Computed values

Calculations on an O vacancy near the o-Hf0.5Zr0.5O2(100)/a-SiO2 interface (3.0 Å from interface 1 on the o-Hf0.5Zr0.5O2 side, site with 2 Hf and 2 Zr neighbours) with HSE (remark: one site in one model; a nearby site is lower; a lower state of another sort isn't counted; this method missed its lab check) yield an ε(+2/+1) above the valence band of orthorhombic-phase Hf0.5Zr0.5O2 of 4.06 eV, a transition level below conduction band of orthorhombic Hf0.5Zr0.5O2 (+2/+1) of 1.51 eV, a +2/+1 CTL referenced to the VBM of amorphous SiO2 of 4.67 eV and a CTL (+2/+1) depth below the a-SiO2 CBM of 2.81 eV.